Calculated properties

- CsCrBr2Cl (space group P4/mmm): r2SCAN+rVV10 atomic volume 28.0 Å3/atom